DFT results

According to optB88-vdW, monoclinic WO2 [C2/c, No. 15] has an electronic density of states near the Fermi level (within about 0.2 eV) of 0.357 states/eV per atom. According to AM05, monoclinic Al2In2N3As [Pm, No. 6] (biaxially strained by -3% in the (001) plane) has an electronic density of states near the Fermi level (within about 0.2 eV) of 0.137 states/eV per atom. At the PBEsol level, NiP2 [Pnnm] shows an electronic density of states near the Fermi level (within about 0.2 eV) of 0.256 states/eV per atom, a G_Hill of 86.43 GPa, a Hill-averaged Young's modulus of 219.6 GPa, a Voigt-Reuss-Hill Poisson ratio ν_VRH of 0.271, a polycrystalline longitudinal sound velocity of 7.435 km/s and an aggregate shear-wave velocity VS of 4.170 km/s. According to r2SCAN, orthorhombic HgSiTe [Pmmn, No. 59] (lattice parameters set to HgSiSe values) (remark: doubtful: it relaxed to a cell whose proportions differ from the given one's by over 8%) has an electronic density of states near the Fermi level (within about 0.2 eV) of 0.338 states/eV per atom.